Computed values

tetragonal ordered RbBr₀.₅I₀.₅ (P4/mmm)
functional: PBEsol
volume: 44.7 Å³/atom

SnGeTe2 (Pm)
functional: SevenNet-l3i5 (machine-learned potential)
volume: 30.9 Å³/atom